First-principles data

We ran HSE06 on Ge substituting for Al in TiMo5Al2 [P-4m2] (1 in 8) (remark: doubtful: it includes the strain energy of another functional's geometry) and found that its ΔE<sub>sub</sub> is -0.3 eV. We ran r²SCAN on substitutional vanadium on the W site (site 2 of 2) in WMoS<sub>3</sub>Se [P-6m2] (1 of 6 replaced) (remark: doubtful) and found that its total magnetization of the cell is 0.213 Bohr magnetons and its largest single-site spin moment (m<sub>max</sub>) is 0.154 Bohr magnetons. When the (110) surface of FeF2 [C2/m] (9.2 Å film) is calculated with HSE06 (remark: not the ground state), the magnetic moment is 1.3 μB per atom. We ran PBEsol on As substituting for P in UPTe [I4/mmm] (1 in 10) and found that its ΔE<sub>sub</sub> is 0.4 eV. We ran r²SCAN on substitutional Si on the P site (next to 4 Al) in GaAlPSb [P-4m2] (1 of 8 replaced) and found that its unit-cell parameter a is 4.091 Å, its unit-cell edge length c is 11.78 Å, its ⟨d<sub>NN</sub>⟩ (dopant site, 4-fold coordination) is 2.440 Å and its relative change in volume per atom is 0.612 %. When BaRuTeO<sub>6</sub> [P312] is calculated with r2SCAN+rVV10, the magnetic moment is 0.2 μB per atom. We ran OFR2 on the (101) surface plane of MoRh<sub>3</sub>Zn<sub>2</sub> [P4/mmm] (thickness t = 10.9 Å) and found that its WF is 4.2 eV. We ran TASK on MnSn<sub>2</sub> [I4/mcm] and found that its calculated band-gap energy is 0.0 eV. When the (110) surface of BaGeAs2 [I-42d] (13.2 Å film) is calculated with PBEsol, the γ<sub>surf</sub> is 0.5 J/m^2. We ran PBEsol on the (11-20) surface plane of Hf<sub>3</sub>N [R-3c] (thickness t = 11.0 Å) and found that its WF is 3.3 eV. When a neutral Ir vacancy (next to 12 Ir) in Ir7Pt [Fm-3m] (32-atom cell, Ir-rich) is calculated with r2SCAN+SOC, the formation energy E<sub>f</sub> is 1.8 eV. We ran PET-MAD-S 1.6+D3(BJ) (machine-learned potential) on a 2D sheet of Hf<sub>3</sub>SnSe<sub>8</sub> [P2/m] (layer count 2) and found that its energy of cleavage is 0.3 J/m^2. We ran r2SCAN+SOC on substitutional As on the Ge site (10-fold site) in HfTi<sub>3</sub>Ge<sub>2</sub>Si<sub>6</sub> [C2] (1 of 6 replaced) and found that its DOS within ~0.4 eV of E<sub>F</sub> is 0.314 states/eV per atom. When Pd<sub>4</sub>Te [P-42<sub>1</sub>c] is calculated with SevenNet-l3i5 (machine-learned potential), the E<sub>f</sub> is -0.2 eV per atom. When In2TeS [R3m] is calculated with r2SCAN+D3(BJ), the m<sub>h</sub>* (harmonic average over directions) is 0.287 m₀. When V4MoRh5 [P4/mmm] is calculated with PET-OMat-S (machine-learned potential), the Voigt–Reuss–Hill shear modulus is 100.3 GPa, the Hill Young's modulus E<sub>H</sub> is 261.3 GPa, the C<sub>11</sub> is 400.9 GPa, the C<sub>12</sub> is 88.87 GPa, the C<sub>13</sub> is 167.6 GPa and the C<sub>33</sub> is 336.1 GPa. When Zr<sub>2</sub>Al [Cmcm] is calculated with r²SCAN, the Θ<sub>D</sub> (elastic) is 390.6 K. When substitutional Na on the Ca site in CaRhF<sub>6</sub> [R-3] (1 of 4 replaced) is calculated with HSE06, the calculated largest E<sub>g</sub> near the Fermi energy is 1.909 eV, the calculated energy gap between occupied and unoccupied states is 0.000 eV, the total magnetization of the cell is 5 Bohr magnetons and the largest single-site spin moment (m<sub>max</sub>) is 0.962 Bohr magnetons. When CuAuAgIn<sub>2</sub> [P3m1] is calculated with PET-OMat-S (machine-learned potential), the V/N is 20 A^3/atom. When Y<sub>3</sub>Pd<sub>2</sub>Al [P4/mmm] is calculated with PBEsol (remark: without LO-TO splitting), the maximum zone-center phonon frequency (no LO-TO splitting) is 245 cm-1. When substitutional C on the N site in Ga<sub>4</sub>NP<sub>2</sub>As [Pm] (1 of 4 replaced) is calculated with HSE06, the calculated energy gap between occupied and unoccupied states is 0.000 eV. When a neutral N-site vacancy (site 4 of 7) in In<sub>2</sub>Ga<sub>6</sub>N<sub>7</sub>As [P3m1] (48-atom cell, μ<sub>i</sub> = μ<sub>i</sub>(pure element)) is calculated with LDA (remark: doubtful: it includes the strain energy of another functional's geometry), the formation energy E<sub>f</sub> is 3.6 eV. We ran r²SCAN on substitutional vanadium on the Ta site in Ti<sub>3</sub>TaC<sub>2</sub>N<sub>2</sub> [R-3m] (1 of 4 replaced) and found that its DOS within ~0.4 eV of E<sub>F</sub> is 0.379 states/eV per atom. When the (110) surface plane of Mg<sub>2</sub>CuAl [P4mm] (thickness t = 8.5 Å) is calculated with WC (remark: doubtful: it includes the strain energy of another functional's geometry), the γ<sub>surf</sub> is 0.9 J/m^2. When a neutral In-site vacancy in InAsO<sub>4</sub> [I4<sub>1</sub>/amd] (simulation box of 36 atoms) is calculated with mTASK (remark: doubtful), the total magnetization of the cell is 3 Bohr magnetons. We ran HSE06 on the (110) surface of KF [Pm-3m] (11.2 Å film) and found that its EA is 0.6 eV. When neutral Te on the Se site (site 2 of 5) in Cd<sub>8</sub>Se<sub>5</sub>Te<sub>3</sub> [Pm] (simulation box of 32 atoms) is calculated with HSE06, the calculated largest E<sub>g</sub> near the Fermi energy is 1.234 eV and the calculated energy gap between occupied and unoccupied states is 1.234 eV. When the (110) surface plane of CoPdZn<sub>2</sub> [P4/mmm] (thickness t = 6.2 Å) is calculated with PBEsol, the γ<sub>surf</sub> is 1.8 J/m^2. We ran PET-OMAD-S (machine-learned potential) on ZrSnPtSe<sub>3</sub>Te<sub>3</sub> [Cm] (remark: doubtful: it includes the strain energy of another functional's geometry) and found that its energy of mixing ΔE<sub>mix</sub> (reference states: ZrPt<sub>2</sub>Se<sub>3</sub>Te<sub>3</sub> and ZrSn<sub>2</sub>Se<sub>3</sub>Te<sub>3</sub>, both in space group P3m1) is 1.728 meV per atom. When the (010) surface plane of NaAuSe<sub>2</sub> [P2<sub>1</sub>/c] (thickness t = 12.5 Å) is calculated with PBEsol (remark: doubtful: the gap is so narrow that the bands may be crossed or inverted), the calculated band-gap energy is 0.1 eV. When neutral Ta on the La site (site 2 of 2) in KLa<sub>2</sub>TaO<sub>6</sub> [R3] (simulation box of 30 atoms) is calculated with r²SCAN, the avg. 1NN radial relaxation around the defect (+ outward, − inward) is -0.300 Å and the maximum host-atom displacement is 0.535 Å. When CaAg<sub>2</sub>SiSe<sub>4</sub> [I222] is calculated with TASK, the average electron effective mass is 0.27 m₀.